DFT results

GaAs, complex of a substitutional oxygen impurity at the arsenic site and a substitutional oxygen impurity at the arsenic site, ground-state structure at each charge state q by HSE06 → relaxation volume of the defect with charge +2, electron chemical potential at the VBM -23.8 Å3, relaxation volume (charge state +2, electron reservoir at the CBM) 14.0 Å3, lower bound over defect orientations of the formation energy change per unit tensile biaxial strain in the (001) plane, charge +2, Fermi level at VBM 109 meV/%, largest (most positive) strain derivative of the formation energy among defect orientations, (001) biaxial tension, charge state +2, Fermi level at the valence band maximum 130 meV/%, rate of change of the formation energy with uniaxial-stress tensile strain along [110], q = +2, Fermi energy at the valence band edge, lowest value over orientations -33 meV/%, strain coefficient of the formation energy (tension positive) for uniaxial loading along [110] with free lateral relaxation, most positive over orientations, charge +2, Fermi level at EV 139 meV/%
the reaction MoOCl3* → MoOCl2* + Cl* on Si-terminated tetragonal MoSi2(112) by harmonic transition-state theory on rev-vdW-DF2 (remark: this method missed its lab check on barriers; it probably has a faster way to split) → log10(k1/s⁻¹), forward step, T = 200 °C 12.1, log10(k1/s⁻¹), forward step, T = 300 °C 12.2, log10(k1/s⁻¹), forward step, T = 400 °C 12.2, log10 kb (s⁻¹ per site, unit coverages) at 300 °C 3.7, log10 γ at 300 °C, γ = reaction probability per gas-surface collision 0.0